Formula  Space group  System  experimental value  Method  Remark  Static dielectric constant ε0
RbY₂InS₄  P6̄m2  ε_biax = -2% in the (112̄0) plane  -  r²SCAN  -  16.3
SrZn₂F₆  C2/m  +2.4% biaxial strain in (001), no Poisson relaxation  -  GGA-PBEsol  -  8.9
BaCaOS  P6₃mc  -  -  r²SCAN  -  9.5
K2LiAgThO4  Cm  -  -  GGA-PBEsol  -  12.6
Ba₄Hf₃O₁₀  I4/mmm  -  -  GGA-PBEsol  doubtful: two programs disagree under PBEsol  38.7
ordered Sr₀.₅Ca₀.₅S₃  P4̄  -  -  r²SCAN  -  16.4
cubic perovskite strontium metasilicate  -  at a pressure of 15 GPa  SrSiO3 (C2/c) at ambient pressure: static permittivity 7 (approximate value)  r²SCAN  -  14.7
ordered Mg₀.₆Zn₀.₄S₀.₆Se₀.₄  R3m  under uniaxial strain of -2.25% in the [11̄00] direction  -  GGA-PBEsol  -  8.0
AcScSeO6  P312  -  -  GGA-PBEsol  -  16.2
Sr₂OI₂  Ibam  ε_biax = +1% in the (100) plane  -  GGA-PBEsol  -  10.6
Al2SnSe  I-42d  +3% biaxial strain in the (110) plane, other dimensions held  -  r²SCAN  doubtful  15.3
MgSc₂SiO₆  R3  -  -  GGA-PBEsol  -  15.2